{"compound": "calcium oxide (CaO)", "system": "(001) surface, film thickness 9.7 Å", "method": "rigid-ion Morse (force field)", "surface energy [J/m²]": 0.81, "measured": "CaO (Fm-3m): mean surface energy 1.37 J/m² (296 K, surface enthalpy from heat of dissolution of powder, heat of solution calorimetry)"}
{"compound": "Al4InP3As2(010) surface", "space_group": "Cm, No. 8", "system": "film thickness 4.0 Å", "method": "DFT-PBE", "surface energy [J/m²]": 0.58}
{"compound": "L11 CuNi(10-10) surface", "system": "film thickness 4.3 Å", "method": "AM05", "remark": "doubtful: it includes the strain energy of another functional's geometry", "surface energy [J/m²]": 2.65}
{"compound": "CoCuGe2", "space_group": "Pmn21", "system": "(100) surface, 7.0 Å film", "method": "vdW-DF2", "remark": "doubtful: it includes the strain energy of another functional's geometry", "surface energy [J/m²]": 0.90}